CrN (space group P63/mmc), (11-20) surface, 5.3 Å film by LDA (remark: doubtful: it includes the strain energy of another functional's geometry) => surface energy 3.22 J/m²